First-principles data

1. product complex for the gas-phase ligand-exchange reaction WO2(C2H5)Cl + Zn(C2H5)2 → WO2(C2H5)2 + Zn(C2H5)Cl, S = 0: ωB97X-D3(BJ) entropy relative to the separated reactants at 298 K and 1 bar -193.8 J/(mol K), additional inter-reactant O–Zn bond distance 1.97 Å, bond order (Mayer) of the additional O···Zn bonding interaction between the reactants 0.49, Hirshfeld fragment charge (first reactant) -0.24 e
2. wurtzite GaN (P63mc), Mg on Ga's site next to Si on Ga's site, charge 0: r²SCAN Bader effective charge of an individual Ga atom at a distance of 3.6 Å from the defect center 1.61 e, mean QTAIM charge q(Ga) of 2 atoms 4.2 Å from the centre of the defect 1.61 e
3. amorphous indium gallium zinc oxide with an atomic ratio of In:Ga:Zn = 1:2:1, Zn atom (bonded to 4 O; 3.73 Å from the defect) at an O vacancy (charge +2; the missing O was bonded to 2 Ga and 2 Zn; nearest metals Ga at 2.1 Å, Zn at 2.2 Å, Zn at 2.5 Å, Ga at 2.6 Å and Ga at 3.4 Å): HSE06 on r2SCAN geometries (remark: such values missed their lab check; a learned potential made the glass) zinc-67 quadrupolar coupling C_Q -17.1 MHz
4. atomic Al adsorbed on Al/Rh-terminated RhAl(110) precovered with 5.9 P per nm², 1.01 nm² surface supercell: rev-vdW-DF2 (remark: the surface itself rearranges) shortest Al-P distance (adsorbate Al, surface P) 2.36 Å, shortest Al-Rh distance (adsorbate Al, surface Rh) 2.64 Å, nearest-neighbour distance from adsorbate Al to surface Al 2.67 Å
5. surface-hydroxylated (0001) α-Al2O3 (areal density of bridging OH = 15.3 nm⁻²), C atom (in a molecule with no bond to the surface; bonded to 2 H and 2 C) of intact adsorbed (3-aminopropyl)triethoxysilane, adsorbed at an areal density of 0.73/nm²: PBEsol ΔSCF on r2SCAN+rVV10 geometries (remark: its lab check passed, but had no case like this) C 1s core-level binding energy (CLBE, from the surface's pre-adsorption vacuum level, aligned to one measured peak) 290.03 eV
6. amorphous In-Ga-Zn oxide (In:Ga:Zn = 3:2:1), In atom (with a share of the trapped electrons; neighbours O at 2.27, 2.29, 2.31 and 2.42 Å; nearest metal Ga at 2.85 Å; 1.67 Å from the defect) at an O vacancy holding one H (charge -1; as H on metal; the missing O was bonded to 1 In, 1 Ga and 1 Zn; nearest metals In at 1.7 Å, Ga at 1.8 Å, Ga at 2.7 Å, Ga at 3.1 Å and In at 3.7 Å): LAK ΔSCF on r2SCAN geometries (remark: not checked against measurements; a learned potential made the glass; metals trap two of the electrons, and in HSE06 such forms are almost never as stable as charge +1; includes a lasting rearrangement of the glass; without the cell's charged background, about 0.2 eV higher per unit of positive charge) XPS chemical shift ΔEb of the In 3d level relative to its mean in the defect-free film -0.10 eV
7. gaseous Ta(SH)3, name: tris(sulfanyl)tantalum: binary-encounter-Bethe (BEB) theory on G0W0 levels//ωB97X-D3(BJ) (remark: not checked against measurements; a ground state's spin is unsure) electron-impact ionization rate constant (Maxwellian EEDF, Te = 2 eV) 1.2e-15 m³/s, electron-impact ionization rate constant (Maxwellian EEDF, Te = 3 eV) 7.2e-15 m³/s, electron-impact ionization rate constant (Maxwellian EEDF, Te = 5 eV) 3.7e-14 m³/s, electron-impact ionization rate constant (Maxwellian EEDF, Te = 10 eV) 1.6e-13 m³/s
8. Pbcn HfO2 (111) slab in vacuum (5 cation layers), indices based on a 4.9 × 5.7 × 5.2 Å unit cell, +1.5% in-plane biaxial strain, no adsorbates: one-shot HSE06 on r2SCAN+rVV10 orbitals and geometries (remark: not checked against measurements; it may have no barrier to the lower form; only metastable) γ_surf (mean of both faces, relative to the equally strained crystal) 1.35 J/m2, energy above the unstrained bulk P21/c phase 496.5 meV per cation